Computed values

r2SCAN+rVV10 gives diantimony trioxide (P21/m) a heat of formation of -1.43 eV per atom. As measured, Sb4O6 (cubic, Fd-3m) has a formation enthalpy of -1440.6 kJ/mol (298 K).
r2SCAN+D4 predicts that Li5TiN3 (Imm2) has a magnetization M of 0.00 μB per atom.
r2SCAN+U gives ULi2F6 (P321) a heat of formation of -3.61 eV per atom.
r2SCAN gives LiMgPdIn (F-43m) a ρ(300 K) for 8 nm × 8 nm wire from r2SCAN of 16.8 μΩ-cm.
r2SCAN+rVV10 predicts that tin antimonide (R3m) has a hyperbolic window width ΔE of 0.00 eV, a C* (CIE L*C*h) of 0.00, a lightness L* of 95, a red–green coordinate a* of 0.00, a CIELAB yellow-blue coordinate b* of 0.00 and a lowest plasma energy ħω_p over all polarisations of 6.82 eV.
r2SCAN predicts that KSbB2O6 (R-3) has a heat of formation of -2.22 eV per atom.
r2SCAN+rVV10 predicts that BiAgLu2Te2 (P-3m1) has a heat of formation of -0.93 eV per atom.
r2SCAN gives zinc(II) oxide (Pm-3n) a density of 4.67 g/cm³, a decomposition energy ΔEd (compound minus competing phases) of 102 meV/atom and an E_coh of 3.69 eV per atom. Measurements on ZnO (P63mc) find a density of 5.61 g/cm³ (theoretical density) and a cohesive energy of 174 kcal/mol.
anisotropic Eliashberg theory in PBEsol predicts that SnCd3Rh4 (Im-3m) has a Tc (aniso. Eliashberg) of 0.0 K.
PBEsol gives Zr2Os (I4/mcm) a logarithmic average phonon frequency ω_log of 14.8 meV, a London penetration depth λL in the clean limit of 61 nm, a coherence length ξ of the defect-free superconductor of 287 nm, a superconducting gap anisotropy on the Fermi surface of 52 % and a product λ⟨ω²⟩ of EPC constant and mean square phonon frequency of 141 meV².
r2SCAN gives Sn2AgLiTe3 (R3m) a magnetization M of 0.00 μB per atom.
r2SCAN predicts that CsF5 (I4/mmm) has a V/N of 17.2 Å3/atom.
r2SCAN, from the optical spectrum predicts that HfNaSe2 (P-3m1) (wavelength: 633, thickness: 10) has a Drude plasma frequency of 4.06 eV.
r2SCAN predicts that Bi2LaO4Br (P4/mmm) has a computed VBM–CBM gap of 1.61 eV.
r2SCAN+rVV10, for the best-conducting or the mean polarisation predicts that ordered Ta0.5Nb2.5Te2 (P4/mmm) (wavelength: 633, thickness: 10) (remark: above a zero of ε1 at 1.52 eV that is too damped to count) has an energy of the first plasmon for the polarisation of highest conductivity or averaged over polarisations of 19.96 eV.
r2SCAN+rVV10 predicts that AuSrSeF (Cmme) has a heat of formation of -2.23 eV per atom.